Computed values

[r2SCAN+rVV10] clean W(110), surface W atom (bonded to 10 W, and to 2 C of the adsorbate; level with the adsorbate-free surface's top heavy atom) beside intact adsorbed hexafluoroacetylacetone (enol), at a coverage of 0.88/nm²: shortest W-W bond distance = 2.70 angstrom, largest bond length d(W–W) = 3.32 angstrom, shortest W(surface)–C(adsorbate) bond length = 2.18 angstrom, longest W–C(ads) bond length = 2.42 angstrom